Formula & Case & Method & Remark & Result \\
\hline
reaction Rh(MeCp)(chd)* → Rh(cyclo[C(CH2)CHCHCHCH])(chd)* + H* on Rh(111) precovered with 5.7 NH per nm² & 1.57 nm² cell, chd: 1,3-cyclohexadiene & RPBE//rev-vdW-DF2 & the barrier may be far too high, as the path may not begin at the reactant's lowest pose; it binds differently on the clean surface & ΔE_a,app (covered − clean), with gas-phase reference states 1.29 eV \\
free-standing MoSi2N4 monolayer with C on an outer N site & - & rev-vdW-DF2 & - & q at E_F = E_VBM + E_g/2 -1 e \\
baddeleyite-type HfO2 & niobium atom occupying a hafnium lattice site paired with a carbon atom occupying an oxygen lattice site (Nb(Hf)–C(O)), charge +2, spin 1/2, on the O site with 3 Hf at a mean 2.08 Å, about C1 symmetry, nucleus: O with 1 C at 1.40 Å, 1 Nb at 2.19 Å and 2 Hf at 2.23 to 2.24 Å, 1.4 Å from the atom with the most spin & DD-PBE0 on HSE06 geometries & - & isotropic hyperfine parameter a for ¹⁷O -9.81 MHz; ¹⁷O dipolar hyperfine coupling T (A∥ = a_iso + 2T) -12.7 MHz; ¹⁷O quadrupolar coupling constant C_Q -6.55 MHz; net unpaired spin inside the atomic Voronoi polyhedron 0.078 electrons \\
amorphous MgSiO3 & one H2O molecule, at one cell's bottleneck, in a ring of 1 Mg, 4 Si and 5 O atoms, centred 1.8 Å from the nearest atom of the undisturbed glass, closest contact H to O 1.57 Å & r2SCAN on r2SCAN+rVV10 geometries & not checked against measurements; a learned potential made the glass; bonds of the glass change; for the intact gas, which may also react with the glass; a lower path may be missing & permeation barrier (highest point on the lowest-barrier path through the glass, relative to the free gas) 1.72 eV; overall diffusion barrier along the optimal minimum-energy path (MEP) through the glass, referenced to the lowest-energy site 2.90 eV \\